compound  system  method  remark  nearest surface Ir distance from adsorbate C [angstrom]  r(C–H) within the adsorbate [angstrom]
CH<sub>3</sub> adsorbed on Si-terminated IrSi(011) (b < a < c) precovered with 10.2 F nm⁻²  1.57 nm² cell  rev-vdW-DF2  the surface itself rearranges; the layer rearranges into a lower form than its reference; an adsorbed state may be short-lived; the layer has a lower arrangement that the search missed; the search may have missed a lower arrangement of the layer; may include a further rebuilding of the surface  2.21  1.09